{"compound": "LaNi2P2", "space_group": "I4/mmm", "method": "r²SCAN", "calculated density [g/cm^3]": 6.59, "energy relative to competing phases [meV atom⁻¹]": 14, "atomization energy per atom [eV per atom]": 5.06, "total DOS at the Fermi energy [per eV per atom]": 0.61}
{"compound": "Mo8ZnSb", "space_group": "P4mm", "method": "r²SCAN", "calculated density [g/cm^3]": 9.90, "atomization energy per atom [eV per atom]": 4.83, "total DOS at the Fermi energy [per eV per atom]": 0.367}
{"compound": "PtIn2", "space_group": "I4/mcm", "method": "GGA-PBE", "calculated density [g/cm^3]": 11.14, "energy relative to competing phases [meV atom⁻¹]": 83, "atomization energy per atom [eV per atom]": 3.78, "total DOS at the Fermi energy [per eV per atom]": 0.39, "lab value": "PtIn2 (damiaoite, Fm-3m): density 10.94 g/cm³"}
{"compound": "YIn(PO4)2", "space_group": "I-4m2", "method": "r²SCAN", "calculated density [g/cm^3]": 4.73, "energy relative to competing phases [meV atom⁻¹]": 28, "atomization energy per atom [eV per atom]": 5.75}
{"compound": "NaYIn2Br6", "space_group": "P21/c", "method": "GGA-PBE", "calculated density [g/cm^3]": 3.95, "energy relative to competing phases [meV atom⁻¹]": -4, "atomization energy per atom [eV per atom]": 3.18}
{"compound": "Ba2PdAu", "space_group": "Amm2", "method": "r²SCAN", "calculated density [g/cm^3]": 7.44, "energy relative to competing phases [meV atom⁻¹]": -9, "atomization energy per atom [eV per atom]": 3.59, "total DOS at the Fermi energy [per eV per atom]": 0.56}
{"compound": "perovskite BaZrS3", "space_group": "Pnma", "method": "r2SCAN+rVV10", "calculated density [g/cm^3]": 4.43, "atomization energy per atom [eV per atom]": 5.65}
{"compound": "BaCaSi", "space_group": "Pnma", "method": "r2SCAN+rVV10", "calculated density [g/cm^3]": 3.49, "energy relative to competing phases [meV atom⁻¹]": -38, "atomization energy per atom [eV per atom]": 3.64}
{"compound": "Ca2LaPt", "space_group": "Pnma", "method": "GGA-PBE", "calculated density [g/cm^3]": 5.43, "energy relative to competing phases [meV atom⁻¹]": 33, "atomization energy per atom [eV per atom]": 3.99, "total DOS at the Fermi energy [per eV per atom]": 1.23}
{"compound": "potassium hexafluoronickelate(IV)", "space_group": "Fm-3m", "method": "r2SCAN+U", "calculated density [g/cm^3]": 3.21, "energy relative to competing phases [meV atom⁻¹]": -106}
{"compound": "BaPd", "space_group": "Cmcm", "method": "r2SCAN+rVV10", "calculated density [g/cm^3]": 6.80, "energy relative to competing phases [meV atom⁻¹]": -5, "atomization energy per atom [eV per atom]": 3.90, "total DOS at the Fermi energy [per eV per atom]": 0.15}
{"compound": "BaInSiH", "space_group": "R3m", "method": "r2SCAN+rVV10", "calculated density [g/cm^3]": 4.90, "energy relative to competing phases [meV atom⁻¹]": 46, "atomization energy per atom [eV per atom]": 3.46, "total DOS at the Fermi energy [per eV per atom]": 0.02}
{"compound": "Pt2AuGa", "space_group": "P4/mmm", "method": "r²SCAN", "calculated density [g/cm^3]": 17.62, "energy relative to competing phases [meV atom⁻¹]": 46, "atomization energy per atom [eV per atom]": 4.79, "total DOS at the Fermi energy [per eV per atom]": 0.23}
{"compound": "Ruddlesden-Popper Ba2ZrO4", "method": "r²SCAN", "calculated density [g/cm^3]": 6.02, "energy relative to competing phases [meV atom⁻¹]": -9, "atomization energy per atom [eV per atom]": 6.40}
{"compound": "Y2Co2I", "space_group": "R-3m", "method": "r²SCAN", "calculated density [g/cm^3]": 5.93, "energy relative to competing phases [meV atom⁻¹]": 14, "atomization energy per atom [eV per atom]": 4.37, "total DOS at the Fermi energy [per eV per atom]": 0.40}
{"compound": "RhTeCl", "space_group": "C2/m", "method": "r2SCAN+rVV10", "calculated density [g/cm^3]": 6.33, "energy relative to competing phases [meV atom⁻¹]": -39, "atomization energy per atom [eV per atom]": 3.92}